Calculated properties

According to rev-vdW-DF2, the band of the antisymmetric C-H stretch of CH3 bonded to N (the higher in wavenumber of 2 such; 3 modes per cell) at the reacting site after the step Si-H* + Hf(NMe2)4 → Si-Hf(NMe2)3* + HNMe2 on dimerized 2×1 (100) surface of Si0.5Ge0.5 with one hydrogen atom chemisorbed on each dimer atom (1.2 nm² cell) (remark: one random arrangement of the alloy; the product may have lower forms) has a ⟨d⟩ of the stretching bonds of 1.102 Å.
At the transition-state theory on HSE06-D3(BJ)//r2SCAN+rVV10 level, H2 adsorbed on methylated amorphous SiO2 (a model of SiOCH), with 2.8 Si-CH3 and 1.4 OH per nm², carrying the product of O-H* + Ru(cymene)(chd) → O-Ru(cymene)(chd·H)* (1.45 nm² cell) (remark: not checked against measurements; one patch of a glass that a learned potential made; the slab may have a lower form) shows an Arrhenius desorption activation energy of the intact molecule at 250 °C of 0.00 eV, a log10 of the rate constant for non-dissociative desorption in s⁻¹ at 150 °C of 12.8, a log10 of the rate constant for non-dissociative desorption in s⁻¹ at 250 °C of 12.9, a log10 of the rate constant for non-dissociative desorption in s⁻¹ at 350 °C of 12.9 and a log10 of the rate constant for non-dissociative desorption in s⁻¹ at 450 °C of 12.8.
At the binary-encounter-Bethe (BEB) theory on Hartree-Fock orbitals with an ωB97M-V threshold level, gaseous MnI(CO) (name: carbonyliodomanganese) (remark: not checked against measurements; Hartree-Fock's electronic state may differ from DFT's) shows a maximum total electron-impact ionization cross section of 10.9 Å² and an E(σ_max) for electron-impact ionization of 67 eV.
According to optB88-vdW//r2SCAN+rVV10, the reaction O-H* + MoCl5 → O-MoCl4* + HCl at a full inhibitor layer of aniline (bound by aniline + OH* → C6H6N* + H2O; 4.2 per nm²), less one molecule per cell, on a-HfO2 (6.7 OH/nm²) (1.19 nm² cell) (remark: not checked against measurements; one patch of a glass that a learned potential made) has a ΔE_TS (vs. separated reactants) of -0.79 eV, an E_TS − E_IS, with the adsorbed state as initial state (IS) of 0.79 eV and a transition-state destabilization by the inhibitor (positive if raised), inhibited minus uninhibited surface at their respective best sites of 1.09 eV.